Calculated properties

r2SCAN+SOC predicts that the (110) facet of AlRu2Ta3 (#123) (thickness t = 8.4 Å) has an average DOS within approximately ±0.2 eV of the Fermi level of 0.552 states/eV per atom.
MACE-MPA-0 (machine-learned potential) gives a Ni dopant on a Co site (Ni(Co)) in CuCoRhIr (#156) (substituted fraction x = 1/9) a substitution energy E_sub of 0.1 eV.
r2SCAN gives Zr substituting for Nb in TiNbV4 (F-43m) (1 in 4) an a of 7.124 Å, a mean dopant-site bond length (CN = 16) of 3.032 Å and a relative change in mean atomic volume of 1.255 %.
HSE06 predicts that the (110) surface of Sc4PS4 (I4/m) (11.5 Å film) has an average DOS within approximately ±0.2 eV of the Fermi level of 0.214 states/eV per atom.